Calculated properties

compound	space group	system	theory	remark	principal ²⁹Si hyperfine value (smallest in size) [MHz]	principal ²⁹Si hyperfine value (middle in size) [MHz]	principal ²⁹Si hyperfine value (largest in size) [MHz]
diamond cubic Si	Fd-3m	Ir_Si center, charge 0, spin 1/2, about C3v symmetry, nucleus: Si with 4 Si at 2.35 to 2.36 Å, 6.01 Å from the atom with the most spin, mean of 3 alike	HSE	the isotropic part lacks core polarization	-13.5	-13.8	-20.1